Simulation summary

At the rev-vdW-DF2 level, the reaction CH* → C* + H* on Ru(10-15) shows a TS C···H distance (bond cleavage) of 1.57 Å, an imaginary frequency of the transition state (magnitude, rigid slab) of 895 1/cm, a q_Bader(ads) at the TS of -0.71 e and a change in forward activation energy on including zero-point energy of -0.13 eV.